We ran PBEsol ΔSCF on r2SCAN+rVV10 geometries on a C atom (bonded to 3 H and Si; one of 3 alike) of intact adsorbed SiMe3Cl on bare, unpassivated (10-10) GaN (adsorbate coverage of 1.01 per nm²) (remark: not checked against measurements; at best metastable, as a reacted form is lower) and found that its C 1s binding energy shift relative to C bonded to 3 H and one Si in gas-phase SiMe3Cl is -0.54 eV.
When a C atom (in C5H6HfO; bonded to H, 2 C and Hf; one of 5 alike) of the adsorbed product of the step (O)2Hf(C5H5)(NMe2)* + H2O → (O)2Hf(C5H5)(OH)* + HNMe2 (earlier: HfCp(NMe2)3 binds at O-H and loses NMe2 as HNMe2, then the grafted group loses NMe2 as HNMe2 to another O-H) on monoclinic HfO₂(-111) hydroxylated to 2.3 bridged and 2.3 terminal OH groups/nm² (adsorbate coverage of 0.76 per nm²) is calculated with HSE06 ΔSCF on r2SCAN+rVV10 geometries (remark: not checked against measurements; the product may have lower forms), the C 1s binding energy shift relative to C bonded to H, 2 C and Hf in gas-phase HfCp(NMe2)3 is -0.18 eV.
When a C atom (in C2H6In; bonded to 3 H and In; C-In 2.17 Å) of the adsorbed product of the step O-H* + InMe3 → O-InMe2* + CH4 on hydroxylated bixbyite Y2O3(111), with 3.1 bridging OH per nm² (coverage 0.52 per nm²) is calculated with HSE06 ΔSCF on r2SCAN+rVV10 geometries (remark: not checked against measurements; the product may have lower forms), the C 1s BE shift relative to C coordinated to 3 H and one In in trimethylindium (TMI) vapor is -1.67 eV.
When a C atom (in C12H33HfN4; bonded to 3 H and C; one of 4 alike) of reacted Hf(NEtMe)4 (turned into C12H33HfN4 (with H from the slab, on Ga and O)) on amorphous InGaZnO₄ with a surface OH density of 6.9 nm⁻² (adsorbate coverage of 0.43 per nm²) is calculated with r2SCAN ΔSCF on r2SCAN+rVV10 geometries (remark: not checked against measurements; one small patch, and a learned potential made the glass; the surface is metastable, as it has a lower form; other products may be lower), the C 1s binding energy shift relative to C bonded to 3 H and one C in gas-phase Hf(NEtMe)4 is -0.43 eV, the C 1s initial-state shift with respect to C bound to 3 H and C in the gas-phase Hf(NEtMe)4 molecule is 0.25 eV and the final-state part of the C 1s binding-energy shift vs. C bonded to 3 H and C in gas-phase Hf(NEtMe)4 is -0.68 eV.
We ran PBEsol ΔSCF on r2SCAN+rVV10 geometries on a C atom (in C5H12CuNO; bonded to 2 H, N and C) of the adsorbed product of the step Si-H* + Cu(dmap)2 → Si-Cu(dmap)* + Hdmap (dmap = 1-dimethylamino-2-propoxo) on 2×1-reconstructed Si(100) slab with both atoms of every dimer singly H-terminated (adsorbate coverage of 0.85 per nm²) (remark: not checked against measurements; the product may have lower forms) and found that its carbon 1s core-electron binding energy shift (ΔCEBE) from C bonded to 4 H in gaseous CH₄ is -0.47 eV.
We ran HSE06 ΔSCF on r2SCAN+rVV10 geometries on a C atom (in C4H10O2Sb; bonded to 2 H, O and C; C-O 1.44 Å, C-C 1.51 Å) of the adsorbed product of the step O-H* + Sb(OEt)3 → O-Sb(OEt)2* + EtOH on α-cristobalite SiO2(101) with 4.9 single silanols per nm² (coverage 0.61 per nm²) (remark: not checked against measurements; the product may have lower forms; less sure, as electrons probably drifted into a level that the hole pulls down) and found that its core-level C 1s binding-energy shift (relative to C bonded to 2 H, O and C in gaseous Sb(OEt)3) is 0.18 eV.
We ran r2SCAN ΔSCF on As on Si's site next to Ge on Si's site in 4H-SiC (P63mc) (4H polytype, charge +1, on the Si site with 4 C at 1.88 to 1.89 Å and the Si site with 4 C at 1.89 to 1.90 Å, atom: C with 2 Si at 1.89 Å, 1 As at 1.91 Å and 1 Ge at 1.98 Å, 1.9 Å from the defect) (remark: such values missed their lab check) and found that its C 1s core-level shift relative to the same site in the perfect crystal is 1.13 eV, its C 1s core-level binding energy shift relative to the average over C sites in the perfect crystal is 1.11 eV, its initial-state C 1s binding-energy shift with respect to the corresponding site in the pristine crystal is 1.35 eV and its final-state contribution to the C 1s core-level shift relative to the same site in the perfect crystal is -0.22 eV.
We ran RPBE ΔSCF on r2SCAN+rVV10 geometries on a C atom (bonded to H and 2 C, and to Ru of the surface; one of 5 alike) of intact adsorbed NiCp2 on bare RuAl(110) (coverage 1.00 per nm²) (remark: not checked against measurements; partly dissociated, with a bond stretched by over 18%) and found that its XPS chemical shift of C 1s vs. C bonded to 4 H in CH₄(g) (adsorbate-free surface work function added) is -2.24 eV.
We ran RPBE ΔSCF on r2SCAN+rVV10 geometries on a C atom (in C13H17HfO; bonded to 3 C and Hf; one of 2 alike) of reacted Hf(MeCp)2Me(OMe) (split into C13H17HfO (on Mo and O) and CH3 (on Mo)) on Mo(110) surface with a 1/2 ML (2×1) oxygen overlayer in threefold sites (adsorbate coverage of 0.55 per nm²) (remark: not checked against measurements; other products may be lower) and found that its core-level C 1s binding-energy shift (relative to C bonded to 3 C and Hf in gaseous Hf(MeCp)2Me(OMe), after adding the adsorbate-free surface's work function) is -0.07 eV.
When a C atom (bonded to H and 2 C, and to Zr of the surface) of intact adsorbed MgCp2 on hydroxylated monoclinic ZrO2(-111), with 4.5 bridging OH per nm² (coverage 0.75 per nm²) is calculated with r2SCAN ΔSCF on r2SCAN+rVV10 geometries (remark: not checked against measurements; partly dissociated, with a bond stretched by over 18%; a bond of the surface opens), the C 1s XPS chemical shift vs. C bonded to H, 2 C and Mg in gaseous Cp2Mg is -1.96 eV, the initial-state C 1s core-level binding-energy shift (reference: C bonded to H, 2 C and Mg in gaseous MgCp2) is -0.56 eV and the final-state relaxation contribution to the C 1s core-level binding-energy shift vs. gaseous MgCp2 (C bonded to H, 2 C and Mg) is -1.40 eV.
We ran r2SCAN ΔSCF on r2SCAN+rVV10 geometries on a C atom (bonded to 3 H and N; one of 2 alike) of intact adsorbed AlH3(NEtMe2) on pristine Cu(111) (adsorbate coverage of 1.14 per nm²) (remark: not checked against measurements; at best metastable, as a reacted form is lower; the hole is probably overscreened in this small cell; a charge-transfer final state, so the main line may lie higher) and found that its core-level C 1s binding-energy shift (relative to C bonded to 3 H and N in gaseous AlH3(NEtMe2), after adding the adsorbate-free surface's work function) is 0.01 eV and its final-state (screening) part of the C 1s shift (relative to C bonded to 3 H and N in gaseous AlH3(NEtMe2), after adding the adsorbate-free surface's work function) is -1.36 eV.
When a C atom (in C4F4; bonded to C, and to 3 Al of the surface) of reacted hexafluorobutadiene (split into 2 × F (on Al) and C4F4 (on Al)) on bare Al(111) (coverage 0.91 per nm²) is calculated with RPBE ΔSCF on r2SCAN+rVV10 geometries (remark: not checked against measurements; other products may be lower), the work-function-corrected C 1s BE shift (adsorbate-free surface Φ added) relative to C bonded to 2 F and C in gas-phase C₄F₆ is -9.29 eV.
We ran r2SCAN ΔSCF on r2SCAN+rVV10 geometries on a C atom (in C3H9Si; bonded to 3 H and Si; one of 3 alike) of reacted SiMe3Cl (split into C3H9Si (on O) and Cl (on Al)) on pristine surface of amorphous Al₂O₃ (adsorbate coverage of 0.90 per nm²) (remark: not checked against measurements; one small patch, and a learned potential made the glass; other products may be lower) and found that its C 1s binding energy shift relative to C bonded to 3 H and one Si in gas-phase SiMe3Cl is -0.51 eV, its initial-state term of the C 1s BE shift, ref. C bonded to 3 H and Si in gaseous SiMe3Cl is 0.28 eV and its relaxation contribution to the C 1s BE shift relative to C bonded to 3 H and Si in the free SiMe3Cl molecule is -0.79 eV.
When a C atom (in C5HF6O2; bonded to O and 2 C; one of 2 alike) of reacted hexafluoroacetylacetone (enol) (split into C5HF6O2 (on Sn) and H (on O)) on bare (110) surface of rutile SnO₂ (adsorbate coverage of 0.78 per nm²) is calculated with r2SCAN ΔSCF on r2SCAN+rVV10 geometries (remark: not checked against measurements; other products may be lower; less sure, as electrons probably drifted into a level that the hole pulls down), the core-level C 1s binding-energy shift (relative to C bonded to O and 2 C in gaseous Hhfac, a mean over 2 such atoms) is -1.02 eV and the final-state (screening) part of the C 1s shift (relative to C bonded to O and 2 C in gaseous Hhfac, a mean over 2 such atoms) is -1.68 eV.
When a C atom (in C2H6InO; bonded to 3 H and C) of the adsorbed product of the step O-InEt2* + H2O → O-InEt(OH)* + C2H6 (earlier: InEt3 binds at O-H and loses Et as C2H6) on ZnO(0001) (wurtzite, hydroxylated, 5.6 bridging OH/nm²) (adsorbate coverage of 0.92 per nm²) is calculated with HSE06 ΔSCF on r2SCAN+rVV10 geometries (remark: not checked against measurements; the slab has an unscreened polarization field; the product may have lower forms), the core-level C 1s binding-energy shift (relative to C bonded to 3 H and C in gaseous InEt3) is -1.47 eV.
When a C atom (in C2H5; bonded to 2 H and C, and to Ti of the surface) of the adsorbed product of the step ZnEt2 → ZnEt* + Et* on bare, unpassivated (100) TiN (adsorbate coverage of 0.86 per nm²) is calculated with PBEsol ΔSCF on r2SCAN+rVV10 geometries (remark: not checked against measurements; the product may have lower forms), the C 1s core-level shift vs. C bonded to 3 H and C in gaseous DEZ (adsorbate-free surface work function added) is -4.25 eV.
We ran HSE06 ΔSCF on r2SCAN+rVV10 geometries on a C atom (bonded to 3 H and C; one of 2 alike) of intact adsorbed acetone on clean Ge(100)-p(2×2) surface with asymmetric dimers (adsorbate coverage of 0.78 per nm²) (remark: not checked against measurements) and found that its core-level C 1s binding-energy shift relative to C bonded to 3 H and C in gaseous acetone is -2.10 eV.
When a C atom (bonded to H, 2 C and Hf, and to Ru of the surface) of intact adsorbed Hf(MeCp)2Me(OMe) on pristine Ru(0001) (adsorbate coverage of 0.63 per nm²) is calculated with RPBE ΔSCF on r2SCAN+rVV10 geometries (remark: not checked against measurements; partly dissociated, with a bond stretched by over 18%; at best metastable, as a reacted form is lower), the core-level C 1s binding-energy shift (relative to C bonded to H, 2 C and Hf in gaseous Hf(MeCp)2Me(OMe), a mean over 4 such atoms, after adding the adsorbate-free surface's work function) is -0.30 eV.
We ran r2SCAN ΔSCF on r2SCAN+rVV10 geometries on a C atom (in C2CoNO3; bonded to O and Co) of reacted Co(CO)3(NO) (split into C2CoNO3 (on Ir) and CO (on Ir)) on pristine Ir(111) (adsorbate coverage of 0.98 per nm²) (remark: not checked against measurements; other products may be lower) and found that its C 1s BE shift (adsorbate-free surface WF added, ref. C bound to O and Co in Co(CO)₃(NO) gas) is -2.72 eV, its initial-state part of the C 1s shift (relative to C bonded to O and Co in gaseous Co(CO)3(NO), after adding the adsorbate-free surface's work function) is 0.05 eV and its final-state (screening) part of the C 1s shift (relative to C bonded to O and Co in gaseous Co(CO)3(NO), after adding the adsorbate-free surface's work function) is -2.77 eV.
We ran r2SCAN ΔSCF on r2SCAN+rVV10 geometries on a C atom (in C14H17Ru; bonded to 3 C and Ru; one of 2 alike) of reacted Ru(EtCp)2 (split into C14H17Ru (on Ta) and H (on Ta)) on pristine Ta(110) (adsorbate coverage of 0.81 per nm²) (remark: not checked against measurements; other products may be lower) and found that its core-level C 1s binding-energy shift (relative to C bonded to 3 C and Ru in gaseous Ru(EtCp)2, after adding the adsorbate-free surface's work function) is -0.50 eV, its initial-state part of the C 1s shift (relative to C bonded to 3 C and Ru in gaseous Ru(EtCp)2, after adding the adsorbate-free surface's work function) is 1.77 eV and its final-state (screening) part of the C 1s shift (relative to C bonded to 3 C and Ru in gaseous Ru(EtCp)2, after adding the adsorbate-free surface's work function) is -2.27 eV.
When a C atom (bonded to 3 Si at 1.78 to 1.81 Å; 2.0 Å from the defect's centre; 5.4 Å into the 4H-SiC from the interface) at a Si vacancy (charge -2; spin moment 2 μB; 3.8 Å into the 4H-SiC from the interface) in a stack of SiO2 on 4H-SiC(11-20) is calculated with HSE06 ΔSCF (remark: atoms' shifts narrowly missed their lab check; one small model of the interface; the mean of any spin-split line), the C 1s core-level shift relative to the same atom in the defect-free structure is -2.58 eV.
When a C atom (in C2H4; bonded to 2 H and C, and to Ge of the surface) of reacted C2H4 (inserted into a surface Ge-Si bond) on Si₀.₅Ge₀.₅(100)-(2×1) slab whose dimer atoms each carry one Cl (adsorbate coverage of 0.82 per nm²) is calculated with HSE06 ΔSCF on r2SCAN+rVV10 geometries (remark: not checked against measurements; one random arrangement of the alloy; other products may be lower), the C 1s binding energy minus that of C bonded to 2 H and C in gaseous C₂H₄ is -1.07 eV.
When a C atom (bonded to 3 H and N; C-N 1.46 Å; one of 5 alike) of intact adsorbed HfCp(NMe2)3 on clean (111) facet of bixbyite-structured In₂O₃ (adsorbate coverage of 0.56 per nm²) is calculated with PBEsol ΔSCF on r2SCAN+rVV10 geometries (remark: not checked against measurements; at best metastable, as a reacted form is lower), the ΔEB(C 1s) relative to C bound to one N and 3 H in gaseous (C5H5)Hf[N(CH3)2]3 is 0.26 eV.
When a C atom (in C9H24N3Zr; bonded to 3 H and N; one of 3 alike) of the adsorbed product of the step N-H* + Zr(NEtMe)4 → N-Zr(NEtMe)3* + HNEtMe on (0001)-oriented β-Si₃N₄ with surface concentrations of 6.0 × 10¹⁴ NH₂/cm² and 6.0 × 10¹⁴ NH/cm² (adsorbate coverage of 0.67 per nm²) is calculated with r2SCAN ΔSCF on r2SCAN+rVV10 geometries (remark: not checked against measurements; the product may have lower forms), the C 1s core-level binding-energy shift relative to C bonded to 3 H and N in gaseous Zr(NEtMe)4, averaged over 4 such atoms is -1.59 eV, the initial-state part of the C 1s shift (relative to C bonded to 3 H and N in gaseous Zr(NEtMe)4, a mean over 4 such atoms) is -0.81 eV and the final-state (screening) part of the C 1s shift (relative to C bonded to 3 H and N in gaseous Zr(NEtMe)4, a mean over 4 such atoms) is -0.78 eV.